Calculations on ScCoSi in Pnma with r2SCAN yield an absolute value of the nuclear quadrupole coupling constant of cobalt of 53.0 MHz, a highest NQR transition frequency for Co of 10.7 MHz, a zz component of the Si electric-field-gradient tensor in its principal axis system of 2.24 ×10²¹ V/m² and a Si quadrupolar asymmetry parameter ηQ of 0.55.